First-principles data

According to harmonic transition-state theory on RPBE//rev-vdW-DF2, scission of surface-bound Al(CH<sub>3</sub>)<sub>2</sub>Br into surface-bound Al(CH<sub>3</sub>)Br and CH<sub>3</sub> on Mo(321) (remark: the saddle is mainly another motion than the bond's breaking; further bonds break past the saddle) has a log₁₀ of the forward rate constant k<sub>f</sub> (s⁻¹) at 200 °C of 13.0, a log₁₀ of the forward rate constant k<sub>f</sub> (s⁻¹) at 300 °C of 13.1, a log₁₀ of the forward rate constant k<sub>f</sub> (s⁻¹) at 400 °C of 13.1, a lg(k<sub>rev</sub>/s⁻¹) at 300 °C, site-normalised, unit coverages of 7.6 and a log10 of the reactive sticking coefficient at 300 °C of 0.0.
According to harmonic transition-state theory on rev-vdW-DF2, the elementary step CHC* → C2* + H* on F-covered Ru(0001) with 11.8 preadsorbed F atoms per nm² (in-plane cell area 1.02 nm²) (remark: this method missed its lab check on clean surfaces' barriers; the layer rearranges into a higher form than its reference, and a lower one may exist) has a log₁₀ of the forward rate constant k<sub>f</sub> (s⁻¹) at 200 °C of -5.8, a log₁₀ of the forward rate constant k<sub>f</sub> (s⁻¹) at 300 °C of -2.5, a log₁₀ of the forward rate constant k<sub>f</sub> (s⁻¹) at 400 °C of -0.2 and a lg(k<sub>rev</sub>/s⁻¹) at 300 °C, site-normalised, unit coverages of 10.3.